Computed values

Within r2SCAN, Ta2MnFe5B2 (space group P4/mbm) is found to have an EFG Vzz (Ta) of 11.5 ×10²¹ V/m², an asymmetry parameter of the electric field gradient at Ta of 0.13, a size of the Ta NMR quadrupolar coupling CQ of 879 MHz, a highest nuclear quadrupole resonance frequency of tantalum of 188 MHz, an EFG Vzz (B) of -0.31 ×10²¹ V/m² and an asymmetry parameter of the electric field gradient at B of 0.21.